Calculated properties

[r²SCAN+rVV10] hexagonal Hg1 P2 [P63/mmc, no. 194]: B0 = 33 GPa
[r²SCAN+rVV10] orthorhombic Ag1 I5 Li4 [Pna21, no. 33]: B0 = 19 GPa
[r2SCAN] tetragonal Cr2 O6 Sb1 [P42/mnm, no. 136]: B0 = 236 GPa
[r2SCAN] rhombohedral As12 Bi1 Ga13 [R3, no. 146]: B0 = 69 GPa
[r2SCAN] trigonal Br1 C4 Hf2 N1 Sc4 [P-3m1, no. 164]: B0 = 148 GPa
[r2SCAN] Co7AsP3 [I4/mmm]: B0 = 184 GPa
[r2SCAN] Cr3Ir2Au2 [I4/mmm]: B0 = 174 GPa
[r2SCAN] Y3O2 [Immm]: B0 = 110 GPa
[r2SCAN] tetragonal Ga4 Mg3 Pt17 [I4/mmm, no. 139]: B0 = 213 GPa
[r²SCAN+U] CaCdMn11Al7Si11O44(AsO4) [P1]: B0 = 169 GPa
[r2SCAN] Na4Pt3Bi2 [P-62m]: B0 = 56 GPa
[r²SCAN+rVV10] orthorhombic cesium tetrathioarsenate (Cs3AsS4) [Pnma, no. 62]: B0 = 19 GPa
[r2SCAN] CsBeScSe3 [Cmcm]: B0 = 32 GPa
[r2SCAN] orthorhombic Al18 As1 N17 [Pmc21, no. 26]: B0 = 196 GPa
[r2SCAN] orthorhombic B2 Nb1 Re1 [Amm2, no. 38]: B0 = 322 GPa
[LDA] hexagonal Ga3 Ge4 Pt4 [P63mc, no. 186]: B0 = 142 GPa
[r2SCAN] monoclinic Al3 Be2 Cu5 Sc1 Y1 [C2, no. 5]: B0 = 116 GPa
[r²SCAN+U] rhombohedral Li2 Mo2 O8 Zn1 [R3, no. 146]: B0 = 27 GPa
[r²SCAN+D4] monoclinic Po3 Zr1 [P21/m, no. 11]: B0 = 32 GPa
[r2SCAN] trigonal Na5TlC12(BH4)2 [P-3m1, no. 164]: B0 = 66 GPa
[r²SCAN+rVV10] orthorhombic Cs2 F2 O11 Sr3 Ti4 [Fmm2, no. 42]: B0 = 82 GPa
[r²SCAN+rVV10] GeB39P40 [P-4]: B0 = 169 GPa
[r2SCAN] orthorhombic Mg2 O1 S1 [Pmmn, no. 59]: B0 = 100 GPa
[r2SCAN] tetragonal Cr2 O6 Sn1 [P42/mnm, no. 136]: B0 = 237 GPa
[r²SCAN+rVV10] orthorhombic Ag2 Ge1 S1 Se2 [Cmc21, no. 36]: B0 = 52 GPa
[r²SCAN+U+rVV10] orthorhombic Mo1 O6 Ta1 Th1 [Pna21, no. 33]: B0 = 195 GPa
[r2SCAN] AgCuIn2Se4 [I-4]: B0 = 56 GPa
[r2SCAN] monoclinic ordered Ga0.75Al1.25O3 [C2/m, no. 12]: B0 = 207 GPa
[r²SCAN+rVV10] trigonal Ac8 Ir4 Mg7 [P-3, no. 147]: B0 = 34 GPa
[r2SCAN] trigonal Nb9 O1 [P-3m1, no. 164]: B0 = 189 GPa
[r²SCAN+rVV10] orthorhombic Ag2 Ca1 Cl8 Sn2 [Pnn2, no. 34]: B0 = 16 GPa
[r2SCAN] tetragonal As4 Cd1 Ga2 Ge1 [I-42m, no. 121]: B0 = 66 GPa